Calculated properties

Pd$_2$BiSb (space group No. 187) by DFT (r2SCAN) => Pd 4d PDOS at E$_F$ (states/eV/Pd atom) 0.25, Bi 6s PDOS at E$_F$ (states/eV/Bi atom) 0.066, Bi 6p PDOS at E$_F$ (states/eV/Bi atom) 0.45, Sb 5s PDOS at E$_F$ (states/eV/Sb atom) 0.098, Sb 5p PDOS at E$_F$ (states/eV/Sb atom) 0.52
BaCuIn$_4$ (space group No. 63) by DFT (r2SCAN) => Ba 5d PDOS at E$_F$ (states/eV/Ba atom) 0.37, Cu 3d PDOS at E$_F$ (states/eV/Cu atom) 0.078, In 5s PDOS at E$_F$ (states/eV/In atom) 0.080, In 5p PDOS at E$_F$ (states/eV/In atom) 0.27
Y$_2$HfPd$_9$ (space group No. 123) by DFT (r2SCAN) => Y 4d PDOS at E$_F$ (states/eV/Y atom) 0.33, Hf 5d PDOS at E$_F$ (states/eV/Hf atom) 0.40, Pd 4d PDOS at E$_F$ (states/eV/Pd atom) 0.067
LaMgCu$_4$ (space group No. 216) by DFT (r2SCAN) => La 5d PDOS at E$_F$ (states/eV/La atom) 0.81, La 4f PDOS at E$_F$ (states/eV/La atom) 0.15, Cu 3d PDOS at E$_F$ (states/eV/Cu atom) 0.12
CaCd2In (space group Cmcm) by DFT (r2SCAN) => Ca 3d PDOS at E$_F$ (states/eV/Ca atom) 0.36, Cd 4d PDOS at E$_F$ (states/eV/Cd atom) 0.008, In 5s PDOS at E$_F$ (states/eV/In atom) 0.025, In 5p PDOS at E$_F$ (states/eV/In atom) 0.52
LaPt3 (space group R-3m) by DFT (r2SCAN) => La 5d PDOS at E$_F$ (states/eV/La atom) 0.51, La 4f PDOS at E$_F$ (states/eV/La atom) 0.075, Pt 5d PDOS at E$_F$ (states/eV/Pt atom) 0.67
NaZn13-type LaCu$_{13}$ by DFT (r2SCAN) => La 5d PDOS at E$_F$ (states/eV/La atom) 0.76, La 4f PDOS at E$_F$ (states/eV/La atom) 0.10, Cu 3d PDOS at E$_F$ (states/eV/Cu atom) 0.087
CaIr$_4$Zn$_8$ (space group No. 139) by DFT (r2SCAN) => Ca 3d PDOS at E$_F$ (states/eV/Ca atom) 0.25, Ir 5d PDOS at E$_F$ (states/eV/Ir atom) 0.51, Zn 3d PDOS at E$_F$ (states/eV/Zn atom) 0.015